Computed values

rubidium chromium vanadium chloride (RbCrVCl6), thin (11-20)-oriented layer, thickness ≈ 9 Å, F substituted for the outermost Cl; HSE06; magnetic moment 0.67 μ_B/atom
lithium thallium manganese bromide (Li2TlMnBr6) in P-1, No. 2, (100) face, film thickness 10.4 Å; PBEsol; magnetic moment 0.40 μ_B/atom